Simulation summary

GeI3Br4 [Amm2] by r2SCAN+rVV10 -> reflectivity (450 nm) 24 %, reflectivity (550 nm) 16 %, reflectivity (633 nm) 29 %, reflectivity (650 nm) 32 %
orthorhombic Hf2ZrIrAu2Ga3 [Amm2] by DFT (r2SCAN) -> reflectivity (450 nm) 44 %, reflectivity (550 nm) 47 %, reflectivity (633 nm) 49 %, reflectivity (650 nm) 50 %
YbPd2Si [Pnma] by DFT (r2SCAN) -> reflectivity (450 nm) 45 %, reflectivity (550 nm) 53 %, reflectivity (633 nm) 51 %, reflectivity (650 nm) 51 %
orthorhombic SrRhPt [Imma] by DFT (r2SCAN) -> reflectivity (450 nm) 53 %, reflectivity (550 nm) 65 %, reflectivity (633 nm) 65 %, reflectivity (650 nm) 66 %